| Formula | Space group | System | Functional | Result |
|---|---|---|---|---|
| AuPd3 | I4/mmm, No. 139 | (100) surface, thickness t = 7.9 Å | DFT-r2SCAN | mean nearest-neighbour distance 2.772 Å; slab thickness between the outermost nuclei 6.008 Å; shortest interatomic distance 2.763 Å |
| C2CuRb | P4/mmm, No. 123 | (110) surface, thickness t = 6.3 Å | DFT-HSE06 | mean nearest-neighbour distance 1.881 Å; slab thickness between the outermost nuclei 3.237 Å; shortest interatomic distance 1.243 Å |
| CeRuAsO | P4/nmm | (101) surface, 3.6 Å film | DFT-PBEsol | mean nearest-neighbour distance 2.277 Å; slab thickness between the outermost nuclei 3.170 Å; shortest interatomic distance 2.202 Å |
| B2CoNb | Pnma, No. 62 | (010) surface, thickness t = 4.7 Å | DFT-r2SCAN | mean nearest-neighbour distance 1.960 Å; slab thickness between the outermost nuclei 3.175 Å; shortest interatomic distance 1.774 Å |
| Al2NiSr | R3m, No. 160 | (11-20) surface, thickness t = 8.4 Å | DFT-r2SCAN | mean nearest-neighbour distance 2.551 Å; slab thickness between the outermost nuclei 7.193 Å; shortest interatomic distance 2.361 Å |
| N3Y4 | R-3m, No. 166 | (11-20) surface, thickness t = 8.6 Å | DFT-r2SCAN | mean nearest-neighbour distance 2.265 Å; slab thickness between the outermost nuclei 7.287 Å; shortest interatomic distance 2.115 Å |
| CrRh3 | - | (100) surface slab, thickness ~8 Å, Ga replacing the outermost Cr atoms | DFT-PBEsol | mean nearest-neighbour distance 2.556 Å; thickness t measured between outermost atomic centres 5.766 Å; nearest-neighbour separation between a substitutional atom and the host film 2.614 Å |
| VPd11 | Cmmm | (010) surface, 5.8 Å film | DFT-r2SCAN | mean nearest-neighbour distance 2.672 Å; slab thickness between the outermost nuclei 3.817 Å; shortest interatomic distance 2.646 Å |
| Br2NbS2 | C2/m, No. 12 | 2D form, 1L nanosheet | HSE06+D3 | mean nearest-neighbour distance 2.375 Å; thickness t measured between outermost atomic centres 4.029 Å; a-axis lattice constant 6.597 Å; b-axis lattice constant 11.28 Å |
| HfS5Se3Sn3 | Pm, No. 6 | 2D form, thickness of 2 layers | HSE06+D3 | mean nearest-neighbour distance 2.570 Å; thickness t measured between outermost atomic centres 9.456 Å; mean layer spacing 6.262 Å |
| Hf2N4NbTi | R3m, No. 160 | (11-20) surface, thickness t = 7.8 Å | DFT-r2SCAN | mean nearest-neighbour distance 2.077 Å; slab thickness between the outermost nuclei 6.540 Å; shortest interatomic distance 1.957 Å |
| Ga2O7V2 | C2/m, No. 12 | (010) surface, thickness t = 8.5 Å | DFT-r2SCAN | mean nearest-neighbour distance 1.814 Å; slab thickness between the outermost nuclei 7.502 Å; shortest interatomic distance 1.748 Å |
| Fe2Ge | - | (110) film, about 11 Å thick, with Mn for the outermost Fe | DFT-PBEsol | mean nearest-neighbour distance 2.437 Å; thickness t measured between outermost atomic centres 9.128 Å; nearest-neighbour separation between a substitutional atom and the host film 2.394 Å |
| Ca5LaN4 | C2/m, No. 12 | (010) surface, thickness t = 5.4 Å | DFT-r2SCAN | mean nearest-neighbour distance 2.301 Å; slab thickness between the outermost nuclei 5.104 Å; shortest interatomic distance 2.230 Å |
| KAsF6 | C2/m | (010) surface, 15.4 Å film | DFT-HSE06 | mean nearest-neighbour distance 1.860 Å; slab thickness between the outermost nuclei 14.36 Å; shortest interatomic distance 1.717 Å |
| VCr | Fd-3m | (111) surface, 10.0 Å film | DFT-r2SCAN | mean nearest-neighbour distance 2.367 Å; slab thickness between the outermost nuclei 8.552 Å; shortest interatomic distance 2.181 Å |
| CaCs2F4 | I4/mmm, No. 139 | (001) surface, thickness t = 7.4 Å | DFT-HSE06 | mean nearest-neighbour distance 2.517 Å; slab thickness between the outermost nuclei 4.489 Å; shortest interatomic distance 2.241 Å |
| AgCo | P3m1, No. 156 | (11-20) surface, thickness t = 5.4 Å | DFT-r2SCAN | mean nearest-neighbour distance 2.481 Å; slab thickness between the outermost nuclei 4.338 Å; shortest interatomic distance 2.269 Å |
| AgAu2SrZn2 | P-3m1, No. 164 | (10-10) surface, thickness t = 11.6 Å | DFT-r2SCAN | mean nearest-neighbour distance 2.686 Å; slab thickness between the outermost nuclei 10.01 Å; shortest interatomic distance 2.548 Å |
| In9Rh2 | P2_1/c, No. 14 | (001) surface, thickness t = 14.5 Å | DFT-r2SCAN | mean nearest-neighbour distance 2.716 Å; slab thickness between the outermost nuclei 14.68 Å; shortest interatomic distance 2.622 Å |
| AlCNNb | P3m1, No. 156 | (11-20) surface, thickness t = 4.8 Å | DFT-r2SCAN | mean nearest-neighbour distance 1.904 Å; slab thickness between the outermost nuclei 3.424 Å; shortest interatomic distance 1.827 Å |
| SrLaAsS | R3m | (11-20) surface, 4.3 Å film | DFT-HSE06 | mean nearest-neighbour distance 2.779 Å; slab thickness between the outermost nuclei 2.273 Å; shortest interatomic distance 2.723 Å |
| chromium selenide bromide | P3m1, No. 156 | 2D form, thickness of 2 layers | rVV10 | mean nearest-neighbour distance 2.555 Å; thickness t measured between outermost atomic centres 9.138 Å; mean layer spacing 6.160 Å |
| Pb7S3Se4 | C2/m, No. 12 | (100) surface, thickness t = 8.6 Å | DFT-HSE06 | mean nearest-neighbour distance 2.798 Å; slab thickness between the outermost nuclei 7.116 Å; shortest interatomic distance 2.754 Å |